DFT results

| Compound | Method | Remark | γ_GB [J/m2] |
|---|---|---|---|
| asymmetric 43.1° grain boundary (3 -15 5)/(13 -9 3) (Σ37) in fcc Ir | RPBE | not checked against measurements | 1.72 |